Within DFT (PBEsol), K3SeF (space group Pm-3m) is found to have a hole mass (harmonic mean over directions) of 0.795 m_e, a shear modulus (Hill average) of 15.78 GPa, a Young's modulus (Hill average) of 39.16 GPa, an elastic constant C11 of 56.27 GPa and an elastic constant C12 of 9.60 GPa.
Within PBEsol+D3(BJ), P4SO6 (space group P21/c) is found to have a hole mass (harmonic mean over directions) of 1.068 m_e.